Q: What does LDA give for ordered PbTe0.5Se0.5 (P4/mmm, No. 123)?
A: The bulk modulus is 54 GPa.